First-principles data

[hybrid DFT (HSE06)] hexagonal NiMoSb₂ (P6₃/mmc, #194) (remark: without LO-TO splitting): top zone-centre optical mode = 246 cm⁻¹
[Hartree-Fock+SOC] trigonal KIrO₂ (P3̄m1, #164) (remark: without LO-TO splitting): top zone-centre optical mode = 544 cm⁻¹